First-principles data

1. W₂Mo₂SeTe₇ (P3m1), +2% uniaxial deformation along [11̄00]: r2SCAN+rVV10 average Poisson strain -0.388 %